Computed values

Compound & Space group & Case & Functional & Remark & Result \\
\hline
Pd5ZnP & P4/mmm & (101) single crystal, in-plane transport perpendicular to [010], fully diffuse surface scattering (p = 0) & r2SCAN + a Boltzmann size-effect model & not checked against measurements; its bulk resistivity comes from a calculation that missed its lab check & thin-film resistivity at 295 K (5 nm thick) 26.8 μΩ cm; thin-film resistivity at 295 K (10 nm thick) 19.1 μΩ cm; thin-film resistivity at 295 K (20 nm thick) 15.0 μΩ cm \\
HfCo2Si2 & I4/mmm & single-crystalline, (101) top surface, I ∥ [010], specularity parameter p = 0 at all surfaces & r2SCAN + a Boltzmann size-effect model & not checked against measurements; its bulk resistivity comes from a calculation that missed its lab check & thin-film resistivity at 295 K (5 nm thick) 34.5 μΩ cm; thin-film resistivity at 295 K (10 nm thick) 26.3 μΩ cm; thin-film resistivity at 295 K (20 nm thick) 21.8 μΩ cm \\
MgCu4In & F-43m & (001) top surface, current along [110], single crystal with fully diffuse surfaces & r2SCAN + a Boltzmann size-effect model & not checked against measurements; its bulk resistivity comes from a calculation that missed its lab check & thin-film resistivity at 295 K (5 nm thick) 14.9 μΩ cm; thin-film resistivity at 295 K (10 nm thick) 12.3 μΩ cm; thin-film resistivity at 295 K (20 nm thick) 10.7 μΩ cm \\
ε-Cu3Sn & Pmmn & orientation-averaged, single crystal, totally diffuse boundaries (p = 0), setting with a < b & r2SCAN + a Boltzmann size-effect model & not checked against measurements; its bulk resistivity comes from a calculation that missed its lab check & thin-film resistivity at 295 K (5 nm thick) 15.1 μΩ cm; thin-film resistivity at 295 K (10 nm thick) 10.8 μΩ cm; thin-film resistivity at 295 K (20 nm thick) 8.48 μΩ cm; thin-film resistivity at 295 K (50 nm thick) 7.02 μΩ cm \\
Nb2B3 & Cmcm & single-crystalline, (100) top surface, I ∥ [001], specularity parameter p = 0 at all surfaces & r2SCAN + a Boltzmann size-effect model & not checked against measurements; its bulk resistivity comes from a calculation that missed its lab check & thin-film resistivity at 295 K (5 nm thick) 18.3 μΩ cm; thin-film resistivity at 295 K (10 nm thick) 13.6 μΩ cm; thin-film resistivity at 295 K (20 nm thick) 11.1 μΩ cm \\
LuNi2Ge2 & I4/mmm & single-crystalline, (101) top surface, I ∥ [010], specularity parameter p = 0 at all surfaces & r2SCAN + a Boltzmann size-effect model & not checked against measurements; its bulk resistivity comes from a calculation that missed its lab check & thin-film resistivity at 295 K (5 nm thick) 44.9 μΩ cm; thin-film resistivity at 295 K (10 nm thick) 37.4 μΩ cm; thin-film resistivity at 295 K (20 nm thick) 33.7 μΩ cm \\
6R-CaSi2 & - & single-crystalline, specularity parameter p = 0, average over crystal orientations & RPBE + a Boltzmann size-effect model & not checked against measurements; its bulk resistivity comes from a calculation that missed its lab check & thin-film resistivity at 295 K (5 nm thick) 80.7 μΩ cm; thin-film resistivity at 295 K (10 nm thick) 56.3 μΩ cm; thin-film resistivity at 295 K (20 nm thick) 42.9 μΩ cm; thin-film resistivity at 295 K (50 nm thick) 34.4 μΩ cm \\
MoP & P-6m2 & single-crystalline, specularity parameter p = 0, average over crystal orientations & r2SCAN + a Boltzmann size-effect model & not checked against measurements; its bulk resistivity comes from a calculation that missed its lab check & thin-film resistivity at 295 K (5 nm thick) 22.2 μΩ cm; thin-film resistivity at 295 K (10 nm thick) 16.8 μΩ cm; thin-film resistivity at 295 K (20 nm thick) 13.9 μΩ cm; thin-film resistivity at 295 K (50 nm thick) 12.2 μΩ cm \\
MgCu2-type Al2Sc & - & single-crystalline, (111) top surface, I ∥ [10-1], specularity parameter p = 0 at all surfaces & r2SCAN + a Boltzmann size-effect model & not checked against measurements; its bulk resistivity comes from a calculation that missed its lab check & thin-film resistivity at 295 K (5 nm thick) 28.9 μΩ cm; thin-film resistivity at 295 K (10 nm thick) 22.5 μΩ cm; thin-film resistivity at 295 K (20 nm thick) 19.1 μΩ cm \\
W & Im-3m & averaged over orientations, single crystal with fully diffuse surfaces & RPBE + a Boltzmann size-effect model & - & thin-film resistivity at 295 K (5 nm thick) 13.8 μΩ cm; thin-film resistivity at 295 K (10 nm thick) 9.84 μΩ cm; thin-film resistivity at 295 K (20 nm thick) 7.69 μΩ cm; thin-film resistivity at 295 K (50 nm thick) 6.35 μΩ cm \\
CsCl-type MgRh & Pm-3m & single-crystalline, specularity parameter p = 0, average over crystal orientations & RPBE + a Boltzmann size-effect model & not checked against measurements; its bulk resistivity comes from a calculation that missed its lab check & thin-film resistivity at 295 K (5 nm thick) 12.4 μΩ cm; thin-film resistivity at 295 K (10 nm thick) 8.87 μΩ cm; thin-film resistivity at 295 K (20 nm thick) 6.92 μΩ cm; thin-film resistivity at 295 K (50 nm thick) 5.71 μΩ cm \\
Mg2Ni3P & R-3m & single-crystalline, specularity parameter p = 0, average over crystal orientations & PBEsol + a Boltzmann size-effect model & not checked against measurements; its bulk resistivity comes from a calculation that missed its lab check & thin-film resistivity at 295 K (5 nm thick) 32.9 μΩ cm; thin-film resistivity at 295 K (10 nm thick) 26.0 μΩ cm; thin-film resistivity at 295 K (20 nm thick) 22.5 μΩ cm; thin-film resistivity at 295 K (50 nm thick) 20.4 μΩ cm \\